Simulation summary

HfZr3C2 (R-3m, No. 166) by DFT (r2SCAN) => net magnetic moment μ 0.00 Bohr magnetons per atom
Fe3ScIr2O9 (P63/mcm, No. 193) by DFT (r2SCAN) => maximum on-site magnetic moment 3.57 μB, saturation magnetization 0.00 T, ferromagnetic stabilization energy relative to the lowest competing magnetic order -294 meV per magnetic atom
KTaS4 (P31, No. 144) by DFT (r2SCAN) => V/N 36.8 A^3/atom
CdGaAsO (P-1, No. 2) by r²SCAN+rVV10 => mass per unit volume 5.92 g/cm3, energy above the lowest-energy combination of other phases 97 meV per atom, atomisation energy per atom 3.50 eV/atom
YZrO2N (P63cm, No. 185) by DFT (r2SCAN) => compression modulus 179 GPa
Zr5O3 (Cm, No. 8) by DFT (r2SCAN) => V/N 15.3 A^3/atom
CaBi2SiO6 (P21/c, No. 14) by DFT (r2SCAN) => calculated energy gap 3.09 eV
Ti3CrC (P4/mmm, No. 123) by DFT (r2SCAN) => V/N 13.7 A^3/atom
gamma-Fe2WO6 by r²SCAN+U => mass per unit volume 6.69 g/cm3
Ba2HgIrO6 (Fm-3m, No. 225), (311)-oriented surface by r²SCAN+rVV10 (remark: perhaps lowered by a distortion) => surface energy σ 0.92 J/m^2
ZrTi2Ni3As (Pmm2) by DFT (r2SCAN) => ΔHf -0.70 eV/atom
Mn2CoSi3 (P3, No. 143) by DFT (r2SCAN) => V/N 11.3 A^3/atom